According to MACE-MPA-0 (machine-learned potential), BaSrAl4O8 (P-31m) has a shear modulus (Hill average) of 47.60 GPa, a Young's modulus (Hill average) of 122.1 GPa, an elastic constant C11 of 178.9 GPa, an elastic constant C12 of 81.96 GPa, an elastic constant C13 of 45.97 GPa and an elastic constant C33 of 149.4 GPa.
At the B3PW91 level, Cs2B2ZrO6 (R-3m) (remark: doubtful: it relaxed to a cell whose proportions differ from the given one's by over 8%) shows a calculated smallest direct gap of 5.085 eV.
At the MACE-MPA-0 (machine-learned potential) level, Si3N2O3 (Cmcm) shows a bulk modulus of 234 GPa.
At the DD-RSH-CAM level, potassium azide (P4/mmm) shows a calculated smallest direct gap of 7.298 eV.
According to DFT-r2SCAN, Ru2CoAl4 (R-3m) (+2% strain along the [11-20] axis, no transverse cell relaxation) has a mean distance to the nearest neighbour of 2.508 Å, a shortest distance from Co to its first shell of neighbours of 2.507 Å and a longest distance from Co to its first shell of neighbours of 2.585 Å.
According to DFT-HSE06, BeZnSe2 (I-42d) has a formation energy of -0.89 eV/atom.
At the HSEsol level, MgBePH (P3m1) shows a volume of 11.8 Å³/atom.
According to DFT-r2SCAN, Ni5Al4Si (P4/mmm) has a formation energy of -0.62 eV/atom.
According to DD-RSH-CAM, Cs2KRhH6 (Fm-3m) has a calculated smallest direct gap of 5.702 eV.
At the DFT (LDA) level, OsO2 (P42/mnm) (+1.8% shear strain between [110] and [001]) shows a density of states within about 0.2 eV of the Fermi level of 0.528 states/eV per atom.
According to DFT-HSE06, SrCdSi (P6_3/mmc) has an elastic constant C44 of 32.19 GPa, a Poisson's ratio (Hill average) of 0.191, a longitudinal speed of sound in a polycrystal of 4.433 km/s, a transverse speed of sound in a polycrystal of 2.739 km/s and an elastic Debye temperature of 301.0 K.
According to DFT-HSE06, Hf2NiSi2 (Immm) has a calculated band gap of 0.00 eV.
At the HISS level, Ta2Nb2VN5 (P-6m2) shows a density of states within about 0.2 eV of the Fermi level of 0.027 states/eV per atom.
According to DFT-HSE06, MgZn7O8 (P3m1) has a calculated smallest direct gap of 2.819 eV.
According to r²SCAN+SOC, Y2C (P-3m1) has a calculated band gap of 0.00 eV. In the lab, Y2C (R-3m) shows a band gap of 0 eV (metallic, no gap).
According to GW (G0W0 from r²SCAN), Be2SnSiAs4 (I-4) ((110) plane strained biaxially by -0.8%) has a calculated band gap of 1.32 eV.